Simulation summary

When palladium boride (Pd3B) (Pnma) (r²SCAN geometry, c < a < b setting) is calculated with LAK, the Sharvin conductance per unit area through the (111) plane is 0.573 ×10¹⁵ S/m².
We ran r2SCAN+rVV10 on non-polar orthorhombic (Pbcn) HfO2 with Te on 12.5% of the cation sites (stress-free, one quasi-random Hf28Te4O64 cell) and found that its mean atomic charge of Te from Bader analysis is 2.49 e, its mean atomic charge of Hf from Bader analysis is 2.74 e and its mean atomic charge of O from Bader analysis is -1.35 e.
When an O atom (neighbours Ga at 1.90 Å (which has 4 O), Ga at 2.06 Å (5 O), In at 2.17 Å (5 O), In at 2.27 Å (5 O); 3.26 Å from the defect) at an O vacancy (charge +2; the missing O was bonded to 1 In, 1 Ga and 2 Zn; nearest metals Zn at 2.1 Å, Zn at 2.2 Å, Ga at 2.2 Å, In at 2.3 Å and Ga at 2.9 Å) in a-InGaZnO4 model prepared by cooling at 3 K/ps (convolved with a 1 eV broadening function, energies calibrated on the observed peak of ZnO) is calculated with LAK with a full core hole on r2SCAN geometries (remark: such values missed their lab check; a learned potential made the glass), the O K-edge absorption onset at a cross section of 0.25 Mb is 532.20 eV, the center of mass of the O K-edge XAS spectrum between 528 and 548 eV is 538.58 eV, the O K-edge NEXAFS peak position (1st of 3) is 533.7 eV, the absorption peak position E_peak at the O K edge (peak 2 of 3) is 536.1 eV and the energy of the 3rd of 3 peaks in the O K-edge XAS spectrum is 545.1 eV.
When the gas-phase dissociation RuBr(CO)2⁺ → RuBr(CO) + CO⁺ is calculated with ωB97M-V//ωB97X-D3(BJ) (remark: not checked against measurements; a ground state's spin is unsure), the reaction energy for dissociation at 0 K is 7.61 eV.
We ran HSE06 ΔSCF on r2SCAN geometries on an O atom (neighbours Ga at 1.86 Å (which has 4 O), In at 2.07 Å (5 O), In at 2.08 Å (5 O); 3.33 Å from the defect) at an O vacancy holding one H (charge +1; as H on metal; the missing O was bonded to 3 In and 1 Ga; nearest metals In at 2.1 Å, In at 2.4 Å, In at 2.5 Å, Ga at 3.2 Å and Ga at 3.4 Å) in non-crystalline In-Ga oxide of metal composition In:Ga = 3:1 (remark: not checked against measurements; a learned potential made the glass; includes a lasting rearrangement of the glass; without the cell's charged background, about 0.2 eV higher per unit of positive charge) and found that its ΔE_B(O 1s) with respect to the pristine-film O average is 0.35 eV.
We ran transition-state theory with Eckart tunneling on ωB97M-V//ωB97X-D3(BJ) on the gas-phase protolysis Rh(acac)(cod) + N2H4 → Rh(NH2NH)(cod) + Hacac (Hacac: acetylacetone (enol), acac: acetylacetonate, cod: 1,5-cyclooctadiene) (remark: this method missed its lab check on rates) and found that its common logarithm of the limiting high-pressure reaction probability per collision at 100 °C is -15.3, its common logarithm of the limiting high-pressure reaction probability per collision at 200 °C is -13.3, its common logarithm of the limiting high-pressure reaction probability per collision at 300 °C is -11.9 and its common logarithm of the limiting high-pressure reaction probability per collision at 400 °C is -10.9.
We ran DD-PBE0 on a substitutional chlorine impurity (Cl_O) in amorphous In-Ga-Zn-O of composition In:Ga:Zn = 5:1:3 (O site, original bond lengths Zn–O 1.99 Å, In–O 2.08 Å, Zn–O 2.12 Å, In–O 2.19 Å) (remark: a learned potential made the glass; not checked against measurements; one site in one model; may include the glass's own relaxation; includes a lasting rearrangement of the glass) and found that its (+1/-1) level's depth below the conduction band minimum is -0.89 eV.
We ran optB88-vdW//r2SCAN+rVV10 on the reaction N-H* + MoO2(acac)2 → N-MoO2(acac)* + Hacac (MoO2(acac)2 = bis(acetylacetonato)dioxomolybdenum) on amorphous Si3N4 with 4.3 NH2 and 4.3 NH per 100 Å² of surface (in-plane cell area 2.33 nm²) (remark: not checked against measurements; its edge-sharing tetrahedra may be unusually reactive; one patch of a glass that a learned potential made; the slab has a lower form) and found that its adsorbed-product state energy with respect to the isolated reactants is -1.00 eV, its reaction energy to the fully separated products, referenced to the separated reactants is -0.16 eV and its gaseous product desorption energy is 0.84 eV.
We ran r2SCAN+rVV10 on the reaction [C6H5S]* + Ru(tmm)(CO)3 → [C6H5S]Ru(tmm)(CO)2* + CO (Ru(tmm)(CO)3 = tricarbonyl(trimethylenemethane)ruthenium) at a full inhibitor layer of benzenethiol (bound by PhSH → C6H5S* + ½ H2; 2.8 per nm²) on clean TiN(100) (in-plane cell area 1.78 nm²) (remark: not checked against measurements) and found that its adsorbed-product state energy with respect to the isolated reactants is 0.10 eV.
When the Cu-Al compound CuAl (C2/m) (0.2 at.% Al-rich, unit cell with β = 125°) is calculated with r2SCAN + transition-state theory with r2SCAN vibrations (remark: this method missed its lab check on diffusion in compounds; leaves out a mechanism that could be faster; a lower path may exist), the activation energy for net-transport (non-tracer) diffusion of whole formula units along the a axis at 300 °C is 1.89 eV, the common logarithm of the a-axis net-transport diffusivity (not the tracer value) of whole formula units in cm²/s at 100 °C is -26.0, the common logarithm of the a-axis net-transport diffusivity (not the tracer value) of whole formula units in cm²/s at 300 °C is -17.9, the common logarithm of the a-axis net-transport diffusivity (not the tracer value) of whole formula units in cm²/s at 400 °C is -15.3, the pre-exponential D_0 of the net-transport diffusivity of entire formula units in the a direction (not a tracer diffusivity) is 0.06 cm²/s and the ΔV* for diffusion of whole formula units ∥ a (net transport, not tracer) is -0.03 atomic volumes.
We ran r2SCAN+rVV10 on a single Mo adatom on W(110) with Si in a quarter of its top layer (remark: not checked against measurements; the added element's arrangement is assumed) and found that its surface migration energy by the hopping mechanism, easiest direction is 1.218 eV and its exchange diffusion barrier with a surface atom is 0.640 eV.
We ran r2SCAN ΔSCF on r2SCAN+rVV10 geometries on a surface Al atom (bonded to 6 Ru and 3 Al, and to N, C and Co of the adsorbate; 0.2 Å below the adsorbate-free surface's top heavy atom) beside intact adsorbed Co(CO)3(NO) on bare RuAl(110) (coverage 1.00 per nm²) (remark: its lab check passed, but had no case like this; its calibration, in a metal, may not carry over; at best metastable, as a reacted form is lower) and found that its Al 2p3/2 core-level binding energy (CLBE, Fermi-level reference, aligned to one measured peak) is 72.41 eV.
When one H2 molecule in hydrogenated amorphous silicon carbonitride (a-SiCN:H, 39 at.% H, Si36N22C28H54 cell) (solute at rest in its lowest-energy site in one amorphous cell, centred 2.2 Å from the nearest atom of the solute-free host, minimum solute–host separation r(H–H) = 2.17 Å) is calculated with r2SCAN+rVV10 (remark: the glass is a bond-switching model), the net charge of the molecule from Bader analysis is 0.00 e, the bond distance within the molecule is 0.748 angstrom, the Δr_max of the host atoms is 0.12 angstrom and the deformation energy of the glass is 0.00 eV.
We ran r2SCAN on H trapped at a vacancy of N in Ta2N (P-31m) (the lowest of the inequivalent N sites, H next to 6 Ta) (remark: not checked against measurements) and found that its interstitial H–vacancy binding energy without zero-point correction (positive = attractive) is 0.67 eV and its interstitial H–vacancy binding energy including zero-point energy (positive = attractive) is 0.67 eV.
When (Mg, Ta)-codoped t-HfO2 (P42/nmc) with dopants on 6.25% and 12.5% of cation sites, respectively (fully relaxed, single Hf26Ta4Mg2O64 SQS) is calculated with PBEsol (remark: not checked against measurements; the tetragonal cell is distorted, and is tetragonal only on average), the orientationally averaged ε_∞ is 5.20.
We ran LAK + defect scattering theory on the Ag(Al) defect in aluminum (Fm-3m) and found that its Δρ_0/c in the dilute limit is 1.26 μΩ cm per at.%.
We ran RPBE at r2SCAN's lattice on N on O's site next to interstitial H in wurtzite ZnO (P63mc) (charge 0, Cs symmetry) and found that its H···A distance (A = nearest acceptor faced by the defect H, here O) is 2.296 angstrom and its d(N–H) at the defect is 1.033 angstrom.
When monoclinic (P21/c) Hf0.5Zr0.5O2 (clamped to the polar phase's (111) plane at 0% biaxial strain, in its own lowest orientation, one quasi-random Hf16Zr16O64 cell) is calculated with LDA (remark: not checked against measurements; the monoclinic phase is strongly distorted), the computed band-gap energy is 4.29 eV.
We ran r2SCAN on an O atom (bonded to 1 In, 1 Ga and 2 Zn; 3.65 Å from the defect) at interstitial H (charge -1; as a hydroxyl; nearest metals Ga at 2.3 Å, In at 2.7 Å, In at 2.7 Å, Zn at 3.1 Å and In at 3.2 Å) in amorphous oxide with a metal composition of In:Ga:Zn = 3:1:2 (remark: not checked against measurements; a learned potential made the glass; metals trap two of the electrons, and in HSE06 such forms are almost never as stable as charge +1; includes a lasting rearrangement of the glass; without the cell's charged background, about 0.2 eV higher per unit of positive charge; with the core hole its sign may differ) and found that its O 1s binding energy shift in the initial-state approximation, relative to the O mean in the pristine film is -0.10 eV and its change in the atom's initial-state O 1s binding energy on introducing the defect is -0.13 eV.
We ran HSE06 on S(Si)–Va(Si) in silicon (charge +1, spin 1/2, about Cs symmetry, nucleus: Si with 3 Si at 2.34 Å, with the most spin) (remark: the isotropic part lacks core polarization) and found that its ²⁹Si principal hyperfine coupling constant (smallest in magnitude) is -244 MHz, its intermediate-magnitude principal value of the ²⁹Si hyperfine tensor is -244 MHz and its largest-magnitude principal value of the ²⁹Si hyperfine tensor is -415 MHz.
We ran scalar-relativistic r2SCAN on a pair of neutral Ti atoms in vacuum (in the lowest electronic state located) and found that its highest occupied molecular orbital (HOMO) energy at r = 0.5 Å is -3.93 eV, its highest occupied molecular orbital (HOMO) energy at r = 0.6 Å is -3.66 eV, its highest occupied molecular orbital (HOMO) energy at r = 0.7 Å is -7.10 eV, its highest occupied molecular orbital (HOMO) energy at r = 0.8 Å is -5.79 eV, its highest occupied molecular orbital (HOMO) energy at r = 0.9 Å is -5.08 eV and its highest occupied molecular orbital (HOMO) energy at r = 1 Å is -4.61 eV.
When a C atom (in C3H7O2; bonded to 2 H and 2 C) of reacted EtCOOH (turned into C3H7O2 (with H from the slab, on Si)) on hydrogen-passivated Si0.5Ge0.5(100)-2×1 surface (one H on each dimer atom) (areal coverage of 0.82 per square nanometer) is calculated with r2SCAN on r2SCAN+rVV10 geometries (remark: one random arrangement of the alloy; other products may be lower), the net Bader charge of the carbon atom in the ground state is 0.09 e, the Bader charge on core-ionised C, counting the hole's positive charge is -1.07 e and the number of electrons gained by the adsorbate on core-hole formation from Bader analysis, which overestimates the charge transfer is 0.12.
We ran RPBE on a single Mo adatom on Co(0001) with Pt in a quarter of its top layer (remark: the same calculation in r2SCAN+rVV10 missed its lab check on metal adatoms; functionals disagree on its spin; the added element's arrangement is assumed) and found that its ΔE_ads from the free atom (negative = exothermic) is -3.475 eV.
When interstitial S at the (10 -6 -4 1)/(8 -6 -2 -9) asymmetric grain boundary (70°) of hcp Ru (76 sites prescreened with a machine-learned potential, this one at rank 40 from the most stable, 0.99 solute atoms per square nanometre) is calculated with PBEsol + Landauer transport (remark: the same calculation in r2SCAN missed its lab check on pure metals' clean boundaries), the excess specific resistance relative to the clean boundary is 0.092 fΩ m², the specific resistance (resistance × area) is 0.855 fΩ m², the ⟨R⟩ for electrons impinging from the (10 -6 -4 1) grain is 54.6 %, the ⟨R⟩ for electrons impinging from the (8 -6 -2 -9) grain is 60.1 % and the area-normalized Landauer conductance is 0.6704 ×10¹⁵ S/m².